PBEsol run on Ag₄Cu₃ (C2/m), (110) surface plane, 10.9-Å-thick slab finished: density of states within about 0.2 eV of the Fermi level = 0.288 states/eV per atom
r2SCAN run on CN₃Y₈ (R-3m), neutral interstitial yttrium (Yᵢ), periodic cell with 48 atoms (remark: doubtful: the result may have an error that comes from the set-up or the analysis) finished: largest shift of a host atom = 2.277 Å